Computed values

PBEsol ΔSCF on r2SCAN+rVV10 geometries gives a C atom (in C2H5; bonded to 2 H and C, and to Pd of the surface; one of 2 alike) of reacted GaEt3 (split into C2H5Ga (on Pd) and 2 × C2H5 (on Pd)) on bare Pd(111) surface (θ = 0.95 nm⁻²) (remark: its lab check passed, but had no case like this; other products may be lower) a C 1s BE (vs. EF, one-point calibration to experiment) of 283.27 eV.